Computed values

Compound; Case; Functional; Remark; Mean lattice strain Δa/a on cell relaxation [%]; Δc/c upon cell relaxation [%]; Fractional change in lattice spacing normal to c if the supercell were relaxed [%]; Linear lattice dilation per unit dopant density [Å3]; Calculated bandgap variation arising from impurity-induced lattice strain alone [eV]
InAlP2 (P-4m2) with Ge on 1.56% of the P sites (3.4×10²⁰ cm⁻³); ordered alloy, periodic array of neutral dopants, at the undoped r2SCAN lattice; r2SCAN; not checked against measurements; 0.081; 0.243; -0.001; 2.37; -0.004